With PBEsol ΔSCF on r2SCAN+rVV10 geometries, we obtain for a surface Hf atom (bonded to 3 O and 3 F, and to Cl of the adsorbate; 2.1 Å below the adsorbate-free surface's top heavy atom) beside intact adsorbed TiCl4 on fluorinated monoclinic HfO2(-111), with 18.3 F per nm² (coverage 0.76 per nm²) (remark: its lab check passed, but had no case like this; the surface is metastable, as it has a lower form; partly dissociated, with a bond stretched by over 18%; its calibration, in a metal, may not carry over; a bond of the surface opens; less sure for a transition metal in a compound) a Hf 4f7/2 binding energy (referenced to the vacuum level of the adsorbate-free surface, calibrated to one measured line) of 24.04 eV.